{"formula": "Sr2N2I", "sg": "P-1", "case": "La_Sr, 1 out of 12", "xc": "DFT (r2SCAN)", "mean density of states in a window of roughly ±0.4 eV centred on E_F [states/eV per atom]": 0.363}
{"formula": "Ti3Nb13", "sg": "Amm2", "xc": "rev-vdW-DF2", "mean density of states in a window of roughly ±0.4 eV centred on E_F [states/eV per atom]": 1.514}
{"formula": "HfZr4Nb2N7", "sg": "Cm", "xc": "mBEEF", "mean density of states in a window of roughly ±0.4 eV centred on E_F [states/eV per atom]": 0.340}
{"formula": "TaV2 Laves phase", "sg": "Fd-3m", "case": "Na_Ta, 1 out of 8", "xc": "HSE12s", "remark": "doubtful", "mean density of states in a window of roughly ±0.4 eV centred on E_F [states/eV per atom]": 0.731}